DFT results

Compound; Symmetry; System; Functional; Surface energy σ [J/m²]
ScMn2BC; Cmcm; (010) surface; r2SCAN; 2.1
NbAu8; I4/mmm; (210) surface plane; r2SCAN; 1.0